Calculations on SrSnS$_{2}$ in P2$_{1}$/m with HSE06+D3 yield a magnetic moment of 0.00 μB per atom.
With r2SCAN, we obtain for a (0 0 1)-oriented surface of MgAl$_{2}$O$_{4}$ in I4$_{1}$/amd an ionization potential of 5.85 eV.
Calculations on BaB$_{2}$Se$_{6}$ in Cmce with r2SCAN+rVV10 yield a magnetic moment of 0.00 μB per atom.
With r2SCAN, we obtain for CsAgThTe$_{3}$ in Cmcm a cell volume per atom of 38.2 Å³ per atom.
Calculations on YScSeS in R3m with r2SCAN yield an enthalpy of formation of -2.07 eV per atom.
With r2SCAN+U, we obtain for GaCrMo$_{2}$O$_{8}$ in Immm an enthalpy of formation of -2.10 eV per atom.
Calculations on InAl2As3 in Cc with HSE06+D3 yield a computed band gap E$_{g}$ of 2.05 eV.
With r2SCAN+rVV10, we obtain for In$_{2}$Se$_{2}$S in R3m a G-modulus of 16 GPa and a Young's modulus of elasticity of 41 GPa.